Simulation summary

| crystal | system | theory | result |
|---|---|---|---|
| protolytic cleavage of a ligand from MoF5 by (CH3)2NNH2 yielding Mo(CH3N(CH3)NH)F4 and HF in the gas phase | - | ωB97X-D3(BJ) | Mo-F distance (reacting bond in the first reactant) 1.81 Å; Mo-F Mayer bond order (reacting bond in the first reactant) 0.96; Hirshfeld charge on the Mo in the first reactant 1.08 e; H-N distance (reacting bond in the second reactant) 1.01 Å; H-N Mayer bond order (reacting bond in the second reactant) 0.99 |
| transition state of the gas-phase protolysis MoO2F2 + CH3CH(CH3)OH → MoO2(CH3CH(CH3)O)F + HF | S = 0 pathway | ωB97X-D3(BJ) | Mo-F distance (breaking bond) 2.23 Å; Mo-F Mayer bond order (breaking bond) 0.36; H-O distance (breaking bond) 1.24 Å; H-O Mayer bond order (breaking bond) 0.39; Mo-O distance (forming bond) 2.00 Å; Mo-O Mayer bond order (forming bond) 0.62 |